Computed values

TbNi2Ge2 (I4/mmm) by DFT-r2SCAN => percentage change in lattice constant a for a volume change of 1% 0.34, percentage change in lattice constant c for a volume change of 1% 0.32
KNaReH9 (Pnma, #62) by DFT-r2SCAN => percentage change in lattice constant a for a volume change of 1% 0.31, axial strain ε_b (%) at a volume strain of 1% 0.35, percentage change in lattice constant c for a volume change of 1% 0.34